We ran HSE06-D3(BJ)//r2SCAN+rVV10 with a CCSD(T) cluster correction on the etch step (*O)3Si(CH3) + HF(g) + NH3(g) → (*O)2SiF(CH3) + *OH + NH3(g) (HF breaking the Si-O back bond, with NH3 as the proton's relay) on amorphous SiO₂ with a surface Si-CH₃ density of 4.1 nm⁻² (at the Si that starts bonded to O at 1.62, O at 1.64, O at 1.67 and C at 1.85 Å, whose 1.62 Å bond breaks, 1.45 nm² cell) (remark: not checked against measurements; one patch of a glass that a learned potential made; one site of one small amorphous model) and found that its co-adsorption energy of the two reactant molecules (negative if bound) is -0.95 eV.